DFT results

compound	symmetry	method	result
rubidium manganese tin arsenide (Rb$_{2}$Mn$_{3}$SnAs$_{4}$)	Cm	r2SCAN+rVV10	atomic volume 25.7 Å³ per atom
anhydrite-type NaClO$_{4}$	-	r2SCAN+rVV10	net spin moment 0.00 Bohr magnetons per atom
calcium lanthanum nickel hydride (CaLaNi$_{10}$H)	Cmmm	r2SCAN	enthalpy of formation -0.15 eV/atom
CuZnSiB$_{3}$S$_{8}$	P$\bar{4}$	r2SCAN	net spin moment 0.00 Bohr magnetons per atom
thorium niobium vanadium nitride (Th$_{2}$NbVN$_{6}$)	R3	DD-r2SCANH with spin-orbit coupling	bandgap difference (lowest direct − fundamental, DD-r2SCANH) 0.04 eV
AgF6Si	P2_1	r2SCAN	ρ 3.21 g/cm³; energy relative to competing phases 38 meV atom⁻¹; cohesive energy per atom 4.17 eV/atom
beta-PbTeO$_{3}$	-	r2SCAN	net spin moment 0.00 Bohr magnetons per atom
MnAgAs	P63mc	r2SCAN	atomic volume 18.6 Å³ per atom